Formula, Symmetry, System, Functional, Result
RuCo4NiPt2, "R-3m, no. 166", -, r2SCAN, DOS within ~0.2 eV of E_F 0.918 states/eV per atom; maximum local spin moment 2.170 Bohr magnetons
W2VS3Se3, Cm, -, r2SCAN, DOS within ~0.2 eV of E_F 0.368 states/eV per atom
Nb4SiC2P, "P-6m2, no. 187", -, PBEsol, DOS within ~0.2 eV of E_F 0.362 states/eV per atom
Co2Ag3Al3, "P4/mmm, no. 123", P = 2.5 GPa, vdW-DF-cx, DOS within ~0.2 eV of E_F 0.501 states/eV per atom; DOS spin polarization near E_F 6.48 %; maximum local spin moment 0.360 Bohr magnetons
hafnium indium carbide MAX phase, "P6_3/mmc, no. 194", "uniaxial ε_[1-100] = -3%, ε_⊥ = 0", r2SCAN, DOS within ~0.2 eV of E_F 0.236 states/eV per atom; strain energy per atom 15.51 meV per atom; uniaxial stress (tension positive) -9.661 GPa
MoTiSe4, C2/m, -, rev-vdW-DF2, DOS within ~0.2 eV of E_F 0.628 states/eV per atom
Ni4GaSn2Sb, "I4/mmm, no. 139", -, PBEsol, DOS within ~0.2 eV of E_F 0.637 states/eV per atom
MoNi3Ge2Si2, "Amm2, no. 38", -, PBEsol, DOS within ~0.2 eV of E_F 0.589 states/eV per atom